compound  space group  case  method  remark  calculated energy gap [eV]
FrRb2TaO4  I-42m  -  mBJ  -  5.73
Ga$_{2}$C  P6$_{3}$/mmc  -  HSE12+SOC  doubtful  0.47
Al$_{3}$GaP$_{2}$Sb$_{2}$  Pm  -  DD-RSH-CAM  -  1.45
RbK2ScCl6  R-3  +1.5% uniaxial strain along [11-20]  DD-PBE0  -  8.18